First-principles data

With PBEsol, we obtain for cubic antiperovskite Sr$_3$SnO (-1.6% strain applied along the [001] axis) a calculated bandgap of 0.00 eV.

Calculations on WPtRh [P4/nmm] with PBEsol yield a formation energy of -0.10 eV per atom.

Calculations on Zr$_2$P$_2$O [C2/m, #12] (-2% equibiaxial strain in (100)) with r2SCAN yield an average DOS within approximately ±0.2 eV of the Fermi level of 0.148 states/eV per atom, a strain energy per atom of 11.04 meV per atom and a half-trace of the in-plane stress tensor (compression negative) of -4.848 GPa.

Calculations on BePbZn$_2$S$_4$ [I$\bar{4}$2m, #121] with r2SCAN yield an atomic volume of 20.8 A^3/atom.